{"formula": "HfSiGe2O8", "sg": "No. 12", "case": "ordered, space group C2/m, 33% unlike pairs", "xc": "DFT (PBEsol)", "relative energy taking the C2/m atomic ordering with 67% unlike-species pairs as zero [meV per atom]": 36.70}